## amorphous SiO2 with 4.1 OH per nm², reaction O-[C4H12NSi]* + Zr(NMe2)4 → O-Zr(NMe2)3* + [C4H12NSi]NMe2 (Zr(NMe2)4 = tetrakis(dimethylamido)zirconium) at a full inhibitor layer of bis(dimethylamino)dimethylsilane (bound by SiMe2(NMe2)2 + H* → SiC4H12N* + C2H7N; 2.1 per nm²), 1.45 nm² cell, gas at 10 Pa
transition-state theory on ωB97M-V//r2SCAN+rVV10 results
remark: not checked against measurements; an unconfirmed saddle; one patch of a glass that a learned potential made; the slab has a lower form; with estimated vibrations
log10 k_fwd (k_fwd in s⁻¹, adsorbed reactant) at 250 °C: -6.5

## amorphous Si3N4 surface with 4.3 NH2 nm⁻² and 4.3 NH nm⁻², reaction [C4H7O2]* + MoO2Cl2 → Cl* + [C4H7O2]MoO2Cl at a full inhibitor layer of butanoic acid (bound by nPrCOOH + NH2* → C4H7O2* + NH3; 4.3 per nm²), less one molecule per cell,, in-plane cell area 1.16 nm², pressure of the gas 10 Pa
transition-state theory on HSE06-D3(BJ)//r2SCAN+rVV10 results
remark: not checked against measurements; an unconfirmed saddle; its edge-sharing tetrahedra may be unusually reactive; one patch of a glass that a learned potential made; the slab has a lower form; with estimated vibrations
log10 k_fwd (k_fwd in s⁻¹, adsorbed reactant) at 400 °C: 0.6